Simulation summary

| Formula | Space group | System | Functional | Result |
|---|---|---|---|---|
| Sc3ZrNb2N6 | Cmcm | - | PBEsol | ρ 6.32 g/cm^3; signed distance to the hull of all other phases (positive above) 36 meV atom⁻¹; electronic density of states at the Fermi level N(E_F) 0.29 per eV per atom |
| ZrSnTe3 | Fddd | - | r2SCAN | ρ 5.75 g/cm^3; signed distance to the hull of all other phases (positive above) 31 meV atom⁻¹; cohesive energy of the solid 3.87 eV/atom |
| SiS2F12 | P-3 | - | r2SCAN+rVV10 | ρ 2.62 g/cm^3; signed distance to the hull of all other phases (positive above) 21 meV atom⁻¹; cohesive energy of the solid 3.77 eV/atom |
| Sc2ZrTe2 | I4/mmm | - | r2SCAN | ρ 5.28 g/cm^3; signed distance to the hull of all other phases (positive above) 159 meV atom⁻¹; cohesive energy of the solid 4.57 eV/atom; electronic density of states at the Fermi level N(E_F) 0.75 per eV per atom |
| Ag3HgVO4 | P1 | - | r2SCAN | ρ 7.66 g/cm^3; signed distance to the hull of all other phases (positive above) -41 meV atom⁻¹; cohesive energy of the solid 3.97 eV/atom |
| CsLaIn4I8 | P1 | - | r2SCAN+rVV10 | ρ 5.13 g/cm^3; signed distance to the hull of all other phases (positive above) 38 meV atom⁻¹; cohesive energy of the solid 2.97 eV/atom |
| ZnSnF6 | R-3 | - | r2SCAN | ρ 4.66 g/cm^3; signed distance to the hull of all other phases (positive above) -78 meV atom⁻¹; cohesive energy of the solid 3.94 eV/atom |
| TeSe2 | P-3m1 | - | vdW-DF-cx | ρ 6.02 g/cm^3; signed distance to the hull of all other phases (positive above) -16 meV atom⁻¹; electronic density of states at the Fermi level N(E_F) 0.01 per eV per atom |
| MgAuAl | I4mm | spin-paired calculation | r2SCAN | ρ 7.96 g/cm^3; cohesive energy of the solid 3.24 eV/atom; electronic density of states at the Fermi level N(E_F) 0.194 per eV per atom |
| In3Se4 | C2/m | - | r2SCAN+rVV10 | ρ 6.23 g/cm^3; signed distance to the hull of all other phases (positive above) 11 meV atom⁻¹; cohesive energy of the solid 3.34 eV/atom; electronic density of states at the Fermi level N(E_F) 0.16 per eV per atom |
| Ga5Sb4P | I-4 | - | r2SCAN | ρ 5.36 g/cm^3; signed distance to the hull of all other phases (positive above) 22 meV atom⁻¹; cohesive energy of the solid 3.05 eV/atom |
| LiPtCrO4 | P4122 | - | r2SCAN+U | ρ 7.00 g/cm^3; signed distance to the hull of all other phases (positive above) -40 meV atom⁻¹ |
| WRuP | Pnma | - | r2SCAN | ρ 13.02 g/cm^3; cohesive energy of the solid 6.25 eV/atom; electronic density of states at the Fermi level N(E_F) 0.70 per eV per atom |
| HfTi5Sb2 | P-4m2 | - | r2SCAN | ρ 7.41 g/cm^3; signed distance to the hull of all other phases (positive above) 55 meV atom⁻¹; cohesive energy of the solid 4.76 eV/atom; electronic density of states at the Fermi level N(E_F) 0.82 per eV per atom |
| Ag3PS4 | Pmn2_1 | - | r2SCAN | ρ 4.66 g/cm^3; signed distance to the hull of all other phases (positive above) -21 meV atom⁻¹; cohesive energy of the solid 3.24 eV/atom |
| Na3Sc2Se3 | R-3m | - | r2SCAN | ρ 3.06 g/cm^3; signed distance to the hull of all other phases (positive above) 48 meV atom⁻¹; cohesive energy of the solid 3.71 eV/atom; electronic density of states at the Fermi level N(E_F) 0.36 per eV per atom |
| CuBe18BSe20 | I-42m | - | HSE06 | ρ 4.42 g/cm^3; signed distance to the hull of all other phases (positive above) 8 meV atom⁻¹ |
| LiMg11HgAu5Al6O24 | P2/m | - | r2SCAN+rVV10 | ρ 6.81 g/cm^3; signed distance to the hull of all other phases (positive above) 40 meV atom⁻¹; cohesive energy of the solid 5.28 eV/atom |
| Au3SbO4 | I-42m | - | r2SCAN | ρ 9.51 g/cm^3; signed distance to the hull of all other phases (positive above) 585 meV atom⁻¹; electronic density of states at the Fermi level N(E_F) 0.47 per eV per atom |
| BaSrAu3 | Cmcm | - | r2SCAN | ρ 9.35 g/cm^3; signed distance to the hull of all other phases (positive above) 6 meV atom⁻¹; cohesive energy of the solid 3.64 eV/atom; electronic density of states at the Fermi level N(E_F) 0.41 per eV per atom |
| SrNi2P2 | I4/mmm | - | r2SCAN | ρ 5.28 g/cm^3; signed distance to the hull of all other phases (positive above) -1 meV atom⁻¹; cohesive energy of the solid 4.45 eV/atom; electronic density of states at the Fermi level N(E_F) 0.59 per eV per atom |
| Li2PtS2 | Immm | - | r2SCAN+rVV10 | ρ 5.04 g/cm^3; signed distance to the hull of all other phases (positive above) 137 meV atom⁻¹; cohesive energy of the solid 4.08 eV/atom |
| SrNi9 | P-6 | - | r2SCAN | ρ 6.91 g/cm^3; signed distance to the hull of all other phases (positive above) 40 meV atom⁻¹; cohesive energy of the solid 4.34 eV/atom; electronic density of states at the Fermi level N(E_F) 1.08 per eV per atom |
| Pb10Hf3Sn7O30 | R3 | - | r2SCAN+rVV10 | ρ 9.55 g/cm^3; signed distance to the hull of all other phases (positive above) 26 meV atom⁻¹ |